Computed values

Formula & Theory & Remark & Result \\
\hline
Fm-3m Au(111) on C2/c Al2Ge2O7(110), fit 3 & r2SCAN+rVV10 & - & shortest film–substrate distance 2.31 Å; dipole-induced potential shift at the interface -1.40 eV \\
face-centered cubic Pt(110)/trirutile-type Bi2MgO6(110) interface & r2SCAN+rVV10 & this method failed a lab check: work of separation & work of separation W_sep 2.48 J m⁻² \\
ML InSe supported on NbSe2 & r2SCAN+rVV10 with HSE06 band edges & this method failed a lab check: a barrier's change between two contacts, against spectra & Schottky barrier to the conduction band 1.53 eV; Schottky barrier to the valence band 0.883 eV \\
orthorhombic OsP2(010)/anosovite-type Ta3N5(001) interface, lattice match 2 & r2SCAN+rVV10 with HSE06 band edges & - & valence band lineup (OsP2 measured from Ta3N5) 0.814 eV; conduction band lineup (OsP2 measured from Ta3N5) -0.0441 eV \\
B3 AlSb(110)/cubic CdS(110) interface & r2SCAN+rVV10 & - & work of separation W_sep 1.44 J m⁻²; shortest film–substrate distance 2.30 Å; dipole-induced potential shift at the interface 0.00945 eV \\
cubic Rb2O(111)/orthorhombic Sb2Se3(101) interface, lattice match 3 & r2SCAN+rVV10 with HSE06 band edges & - & valence band lineup (Rb2O measured from Sb2Se3) 0.580 eV; conduction band lineup (Rb2O measured from Sb2Se3) 1.99 eV \\
P4/mmm SrNb4O6(001) on Fm-3m Au(100) & r2SCAN+rVV10 & - & work of separation W_sep 1.68 J m⁻²; shortest film–substrate distance 3.35 Å; contact potential V_c -3.38 eV \\
tetragonal Mo3B2(201)/rock-salt NiO(100) interface & r2SCAN+rVV10 & this method failed a lab check: work of separation & work of separation W_sep 2.00 J m⁻² \\
vertical MoSeTe/PtSeTe heterostructure of monolayers & r2SCAN+rVV10 with HSE06 band edges & - & conduction band lineup (MoSeTe measured from PtSeTe) 0.210 eV \\
vertical LaOCl/phosphorene heterostructure of monolayers & r2SCAN+rVV10 with HSE06 band edges & this method failed a lab check: barrier for holes & valence band lineup (phosphorene measured from LaOCl) 2.67 eV \\
rhombohedral Sb2Te3(0001)/rhombohedral YOF(0001) interface & r2SCAN+rVV10 & - & work of separation W_sep 0.235 J m⁻²; shortest film–substrate distance 3.21 Å; dipole-induced potential shift at the interface 0.0888 eV \\
interface of Al0.125Ga0.875Sb with Al0.25Ga0.75Sb (substrate: InAs(001)) & HSE06 with spin–orbit coupling & - & conduction band lineup (Al0.25Ga0.75Sb measured from Al0.125Ga0.875Sb) 0.110 eV; valence band lineup (Al0.125Ga0.875Sb measured from Al0.25Ga0.75Sb) 0.0549 eV; calculated band gap of Al0.125Ga0.875Sb 0.733 eV; calculated band gap of Al0.25Ga0.75Sb 0.898 eV \\
ML ZrS2 supported on Pb(111) & r2SCAN+rVV10 with HSE06 band edges & this method failed a lab check: a barrier's change between two contacts, against spectra & Schottky barrier to the conduction band 0.287 eV; Schottky barrier to the valence band 1.70 eV \\
Fddd Sc2Te3(001) on Ama2 Sr2SnS4(010) & r2SCAN+rVV10 with HSE06 band edges & - & valence band lineup (Sc2Te3 measured from Sr2SnS4) 1.63 eV; conduction band lineup (Sc2Te3 measured from Sr2SnS4) -1.63 eV \\
body-centered cubic Ta(110)/tetragonal Sr4P2O(101) interface & r2SCAN+rVV10 & this method failed a lab check: work of separation & work of separation W_sep 1.81 J m⁻² \\
rhombohedral KErTe2(11-20)/tetragonal PtS(112) interface & r2SCAN+rVV10 & - & work of separation W_sep 0.959 J m⁻²; shortest film–substrate distance 2.63 Å; dipole-induced potential shift at the interface -1.01 eV \\